Calculated properties

r2SCAN+rVV10 shifted to the HSE06 gap gives RbSrI2Cl [#123] a n⊥c (λ = 589 nm) of 1.77 and a RI at 589 nm (along c) of 1.72.

r2SCAN meta-GGA gives HfZrGa2 [Amm2] a bulk modulus B0 of 128 GPa.

r2SCAN meta-GGA gives Ca3LaS4 [Cmmm] a reflectance at 450 nm of 11 %, a reflectance at 550 nm of 8 %, a reflectance at 633 nm of 6 % and a reflectance at 650 nm of 6 %.

r2SCAN meta-GGA predicts that Sc2AgAu3 [#99] has an unscreened free-electron (Drude) plasma energy of 4.25 eV, a smallest eigenvalue of the unscreened plasma frequency tensor of 3.47 eV, a first (lowest) plasmon energy of 11.29 eV, a solar absorptance of an opaque sample of 51 %, a visible transmittance T_vis at a film thickness of 10 nm of 22 % and a spectral width of the indefinite-permittivity range of 0.00 eV.

r2SCAN+U+rVV10 predicts that K2VCl6 [Pnnm] has an electron effective mass along the a axis of 1.2 m₀, a me* along b of 2.5 m₀ and an electron effective mass me* along the c direction of 16 m₀.

r2SCAN meta-GGA gives Cs2Rb3OsO6 [C2/m] a number of 2p electrons per oxygen atom in filled states of 5.0 and a centroid of the occupied O 2p PDOS (E_VBM = 0) of -3.27 eV.

r2SCAN meta-GGA gives Mg2As2O5 [#2] an electron effective mass m* of 1.20 m₀.

r2SCAN meta-GGA predicts that AmO2 [Fm-3m] has a D(EF) of 0.70 per eV per atom.